First-principles data

Calculations on a (11-20) slab of hexagonal barium iridate (P63mc) (11.4 Å film) with HSE06 hybrid DFT yield a theoretical electronic band gap of 0.0 eV. Measurements on bulk BaIrO3 (9R, C2/m) find an optical gap of 0.15 eV (single crystal, approximate, gap opening below the 180 K magnetic transition).

With PBEsol+DMFT, we obtain for a (110) slab of monoclinic nickel pyrophosphate (C2/m) (9.9 Å film) (remark: not the ground state) a theoretical electronic band gap of 5.9 eV.

Calculations on a (100) slab of tetragonal K2CdGeO4 (I-4) (14.7 Å film) with HISS yield a theoretical electronic band gap of 4.5 eV.

Calculations on a nanosheet of monoclinic SnZrBr6 (C2/m) (1 layer) with GW (G0W0@r2SCAN) yield a theoretical electronic band gap of 4.0 eV.

Calculations on Cs3RbTl2Cl10 (Pmm2) with HSE06 hybrid DFT yield a theoretical electronic band gap of 3.6 eV.

With r2SCAN meta-GGA, we obtain for tetragonal BaSrLa2Co4O10 (I4/mmm) a theoretical electronic band gap of 0.0 eV.

Calculations on a (100) slab of tetragonal SrLaNiO4 (I4mm) (7.6 Å film) with HSE12 yield a theoretical electronic band gap of 0.0 eV.

With HSE06 hybrid DFT, we obtain for Heusler ScCu2Al a theoretical electronic band gap of 0.0 eV.

With HSE06 hybrid DFT, we obtain for a (110) slab of tetragonal Nb5Ir4Pd (P4/mmm) (8.0 Å film) a theoretical electronic band gap of 0.0 eV.

With rMS-RPBEl, we obtain for trigonal Li3NdBi2 (P-3m1) a theoretical electronic band gap of 0.0 eV.

With HSE06 hybrid DFT, we obtain for a (010) slab of orthorhombic ScInN2 (Pmc21) (18.3 Å film) a theoretical electronic band gap of 2.2 eV.

With HSE06 hybrid DFT, we obtain for cubic TaFe (Pm-3m) a theoretical electronic band gap of 0.0 eV.

With HSE06 hybrid DFT, we obtain for TaNb3O8 (Immm) a theoretical electronic band gap of 0.0 eV.

Calculations on a (0001) slab of trigonal Ti6Bi2N (P-3m1) (14.4 Å film) with HISS yield a theoretical electronic band gap of 0.0 eV.

Calculations on orthorhombic Nb3Ru (Cmcm) with HSE12 yield a theoretical electronic band gap of 0.0 eV.

With HSE06 hybrid DFT, we obtain for a (10-10) slab of trigonal IrPd2Te6 (P-31m) (6.2 Å film) a theoretical electronic band gap of 0.0 eV.

With r2SCAN meta-GGA, we obtain for the (100) surface of BaIrCu (C2/m) (10.6 Å film) a theoretical electronic band gap of 0.0 eV.

Calculations on a (110) slab of orthorhombic Ir3Ni (Pmmm) (8.7 Å film) with r2SCAN meta-GGA yield a theoretical electronic band gap of 0.0 eV.

With HSE03, we obtain for the (110) surface of MgSc2Ir (P4/mmm) (17.6 Å film) a theoretical electronic band gap of 0.0 eV.

Calculations on a (010) slab of monoclinic CoCu7 (P21/m) (3.7 Å film) with HSEsol yield a theoretical electronic band gap of 0.0 eV.

Calculations on monoclinic VMoSn3Te10 (Cm) with PBEsol+DMFT yield a theoretical electronic band gap of 0.0 eV.

Calculations on NaAgGa2Te4 (I-42m) with PBEsol0 yield a theoretical electronic band gap of 1.4 eV.

With HSE06 hybrid DFT, we obtain for Sc6PtSe2 (P-62m) a theoretical electronic band gap of 0.0 eV.

With HSEsol, we obtain for a (001)-oriented film of SrIrIn2 (about 8 Å thick) a theoretical electronic band gap of 0.0 eV.

With DFT (PBEsol), we obtain for the (11-20) surface of La2GaTe (R-3m) (4.3 Å film) a theoretical electronic band gap of 0.0 eV.

Calculations on a (100) slab of monoclinic Pt2Pd8Bi (C2/m) (13.8 Å film) with HSEsol yield a theoretical electronic band gap of 0.0 eV.

Calculations on a (100) slab of tetragonal K2LiScCl6 (I4/m) (13.8 Å film) with r2SCAN+rVV10 yield a theoretical electronic band gap of 3.6 eV.

Calculations on a (110) slab of monoclinic Cd2Mn3O8 (C2/m) (15.1 Å film) with HSE06 hybrid DFT (remark: not the ground state) yield a theoretical electronic band gap of 2.7 eV.

Calculations on a (110) slab of tetragonal ZrTaIr2 (P4/mmm) (6.3 Å film) with r2SCAN+SOC yield a theoretical electronic band gap of 0.0 eV.

Calculations on the (110) surface of Ti5Ni3 (P4/mmm) (8.4 Å film) with DFT-LDA yield a theoretical electronic band gap of 0.0 eV.

Calculations on a (100) slab of orthorhombic NiSi2P3 (Imm2) (5.2 Å film) with DFT (PBEsol) yield a theoretical electronic band gap of 0.0 eV.

With HISS+SOC, we obtain for a (10-10) slab of trigonal Cs2PbF6 (P-3m1) (11.1 Å film) a theoretical electronic band gap of 6.9 eV.